DFT results

Co2AuTe4 in C2/m was studied in r2SCAN+rVV10, where its shear modulus of elasticity equals 21 GPa and its Young modulus equals 58 GPa.

Within r2SCAN, YTi4N6 in Cmcm is found to have a shear modulus of elasticity of 159 GPa and a Young modulus of 391 GPa.

Within r2SCAN, HfZrN in Pmn21 is found to have a shear modulus of elasticity of 104 GPa and a Young modulus of 264 GPa.

Within r2SCAN, cubic perovskite YRh3B is found to have a shear modulus of elasticity of 93 GPa and a Young modulus of 241 GPa.

Within r2SCAN, Ta3NbC4 in Cmmm is found to have a shear modulus of elasticity of 228 GPa and a Young modulus of 558 GPa.

Within r2SCAN+U, Mg2Mn3O8 in P63mc is found to have a shear modulus of elasticity of 74 GPa and a Young modulus of 192 GPa.

Within r2SCAN+rVV10, RbPr2Te3 in P-3m1 is found to have a shear modulus of elasticity of 21 GPa and a Young modulus of 53 GPa.

Sr3Au4Si4 in Immm was studied in r2SCAN, where its shear modulus of elasticity equals 36 GPa and its Young modulus equals 93 GPa.

PrTiSbO6 in P312 was studied in r2SCAN, where its shear modulus of elasticity equals 64 GPa and its Young modulus equals 168 GPa.

Within r2SCAN, Ti4NiAl11 in P4mm is found to have a shear modulus of elasticity of 89 GPa and a Young modulus of 215 GPa.

W3CoB3 in Cmcm was studied in r2SCAN, where its shear modulus of elasticity equals 223 GPa and its Young modulus equals 554 GPa.

Within r2SCAN, NiPtAl2 in P4/mmm is found to have a shear modulus of elasticity of 53 GPa and a Young modulus of 145 GPa.